Computed values

Calculations on the alpha-cristobalite GeO2(100) surface (space group P41212, no. 92) (5.0 Å slab) with DFT-HSE06 yield an ionization energy of 9.55 eV.
With DFT-r2SCAN, we obtain for B substituting for C (next to 4 Hf and 2 Zr) in Hf2Zr3C5 (space group C2/m) (1 in 15) a lattice constant a of 11.01 Å, a lattice constant b of 3.318 Å, a lattice constant c of 8.132 Å, a mean distance from the doped site to its 6 nearest neighbours of 2.383 Å and a change in volume per atom of 0.678 %.